Task: estimate the transition-state theory on r2SCAN+rVV10 result for (diethylamino)trimethylsilane adsorbed on NH2/NH-terminated amorphous Si3N4 (4.3 NH2/nm², 4.3 NH/nm²) (10 Pa gas pressure, 1.16 nm² cell) (remark: not checked against measurements; one patch of a glass that a learned potential made; the slab has a lower form).
Answer: log10 of the equilibrium fractional coverage by the intact molecule at 250 °C, ignoring reactions -7.1

Task: estimate the transition-state theory on optB88-vdW//r2SCAN+rVV10 result for MoF6 adsorbed on a full inhibitor layer of (dimethylamino)trimethylsilane (bound by SiMe3(NMe2) + H* → SiC3H9* + C2H7N; 2.8 per nm²) on a-SiO2 (4.1 OH/nm²) (10 Pa gas pressure, 1.45 nm² cell) (remark: not checked against measurements; one patch of a glass that a learned potential made; the slab has a lower form; with estimated vibrations).
Answer: log10 of the equilibrium fractional coverage by the intact molecule at 400 °C, ignoring reactions -8.9